Calculated properties

r2SCAN ΔSCF on r2SCAN+rVV10 geometries gives a surface Si atom (bonded to 3 Co and Si, and to O of the adsorbate; level with the adsorbate-free surface's top heavy atom) beside reacted H2O2 (split into OH (on Si) and OH (on Co and Si)) on bare CoSi2(111), ending in a Si-Co-Si trilayer (coverage 0.91 per nm²) (remark: its lab check passed, but had no case like this; other products may be lower) an EB(Si 2p3/2) (EF = 0, calibrated to one experimental line) of 99.60 eV, a Si 2p3/2 CLS relative to the substrate component of 0.21 eV, a Si 2p3/2 initial-state shift vs. the substrate line of 0.19 eV and a Si 2p3/2 final-state shift vs. the substrate line of 0.02 eV. DFT (LDA) predicts that wurtzite Al0.83Sc0.17N containing 16.7 at.% gadolinium relative to total cations (stress-free, one quasi-random Al32Sc8Gd8N48 cell) (remark: the same calculation in HSE06 missed its lab check; 4f levels left out) has a calculated bandgap energy (counting any defect levels) of 2.89 eV.